When ordered Mg0.8Zn0.2Se in R3m is calculated with r2SCAN's bands fitted to HSE06's (with spin-orbit coupling), the band gap of the bands used, in HSE06 with spin-orbit coupling is 2.88 eV.